DFT results

r²SCAN+rVV10 predicts that Pnma CaTiO3(010) on P4/nmm SnO(001) has an interfacial work of separation of 0.557 J/m^2, a shortest nearest-neighbor distance across the interface of 3.09 Å and an interfacial dipole of 0.979 eV. r²SCAN+rVV10 gives Fd-3m ZnAl2O4(110) on F-43m NbFeSb(110) an interfacial work of separation of 2.11 J/m^2, a shortest nearest-neighbor distance across the interface of 1.93 Å and an interfacial dipole of 0.534 eV.